With r²SCAN, we obtain for the (1 0 1) facet of tetragonal Pd3PtS4 (space group P42/m, No. 84) (top layer Pd, then 2 S) a perpendicular relaxation of the outermost palladium atoms away from the slab's central plane of -0.28 Å.

With r²SCAN, we obtain for the (0001) facet of trigonal HfMnSb2 (space group P-3m1, No. 164) (top layer a half layer of Mn, then Sb) a perpendicular relaxation of the outermost manganese atoms away from the slab's central plane of -0.34 Å.

With r²SCAN, we obtain for the (0 1 0) facet of monoclinic RhSbP (space group P21/c, No. 14) (top layer SbP, then Rh) a perpendicular relaxation of the outermost antimony atoms away from the slab's central plane of 0.09 Å and a perpendicular relaxation of the outermost phosphorus atoms away from the slab's central plane of -0.05 Å.

With r²SCAN, we obtain for the (10-11) surface of Ni3Sn (space group P63/mmc) (ending in 2 Ni over NiSn) a perpendicular relaxation of the outermost nickel atoms away from the slab's central plane of -0.23 Å.